* an adlayer of SiH on Si-terminated C54-TiSi2(111), 1.36 nm² cell: rev-vdW-DF2 (remark: not checked against measurements; lies above a mixture of thinner and denser layers in rev-vdW-DF2) mean formation energy per adsorbate (4.4 per nm², against SiH4(g) and H2(g)) -0.36 eV
* CH₃O/RhAl(110), Al/Rh-terminated surface, periodic surface cell of 1.01 square nanometres: r2SCAN+rVV10//rev-vdW-DF2 (remark: not checked against measurements; the surface itself rearranges) mean formation energy per adsorbate (7.9 per nm², against CH4(g), H2O(g) and H2(g)) 0.42 eV, mean formation energy per adsorbate (8.9 per nm², against CH4(g), H2O(g) and H2(g)) 0.48 eV, mean formation energy per adsorbate (9.9 per nm², against CH4(g), H2O(g) and H2(g)) 0.58 eV
* Cu(111) with an adlayer of Cl atoms, periodic surface cell of 0.9 square nanometres: rev-vdW-DF2 mean formation energy per adsorbate (8.9 per nm², against Cl2(g)) -1.77 eV, mean formation energy per adsorbate (10.0 per nm², against Cl2(g)) -1.61 eV, mean formation energy per adsorbate (12.2 per nm², against Cl2(g)) -1.00 eV
* an adlayer of atomic F on Mo/N-terminated β-Mo2N(001), 1.08 nm² cell: optB88-vdW//rev-vdW-DF2 (remark: not checked against measurements) mean formation energy per adsorbate (0.9 per nm², against F2(g)) -4.22 eV, mean formation energy per adsorbate (3.7 per nm², against F2(g)) -4.19 eV, mean formation energy per adsorbate (5.6 per nm², against F2(g)) -4.17 eV, mean formation energy per adsorbate (9.3 per nm², against F2(g)) -3.98 eV, mean formation energy per adsorbate (11.1 per nm², against F2(g)) -3.94 eV, mean formation energy per adsorbate (13.0 per nm², against F2(g)) -3.72 eV
* O adatoms on the Si-terminated (011) surface of MnP-type RhSi (axes b < a < c), periodic surface cell of 1.58 square nanometres: rev-vdW-DF2 (remark: not checked against measurements) mean formation energy per adsorbate (0.6 per nm², against O2(g)) -2.28 eV
* an adlayer of Me-amd on Ru(10-15), 1.69 nm² cell, Me-amd: N,N'-dimethylacetamidinate: optB88-vdW//rev-vdW-DF2 (remark: not checked against measurements) mean formation energy per adsorbate (0.6 per nm², against CH4(g), NH3(g) and H2(g)) 1.80 eV, mean formation energy per adsorbate (1.2 per nm², against CH4(g), NH3(g) and H2(g)) 2.00 eV, mean formation energy per adsorbate (1.8 per nm², against CH4(g), NH3(g) and H2(g)) 2.08 eV, mean formation energy per adsorbate (2.4 per nm², against CH4(g), NH3(g) and H2(g)) 2.16 eV, mean formation energy per adsorbate (3.0 per nm², against CH4(g), NH3(g) and H2(g)) 2.31 eV, mean formation energy per adsorbate (3.5 per nm², against CH4(g), NH3(g) and H2(g)) 2.52 eV
* overlayer of CN on Al-terminated RuAl(100), periodic surface cell of 1.07 square nanometres: rev-vdW-DF2 (remark: not checked against measurements; the surface itself rearranges) mean formation energy per adsorbate (9.3 per nm², against CH4(g), NH3(g) and H2(g)) 2.39 eV
* an adlayer of MoCp on Mo/Si-terminated tetragonal MoSi2(110), 1.25 nm² cell: RPBE//rev-vdW-DF2 (remark: not checked against measurements) mean formation energy per adsorbate (0.8 per nm², against Mo(s), CH4(g) and H2(g)) 6.19 eV, mean formation energy per adsorbate (2.4 per nm², against Mo(s), CH4(g) and H2(g)) 6.15 eV, mean formation energy per adsorbate (4.8 per nm², against Mo(s), CH4(g) and H2(g)) 7.52 eV, mean formation energy per adsorbate (5.6 per nm², against Mo(s), CH4(g) and H2(g)) 7.99 eV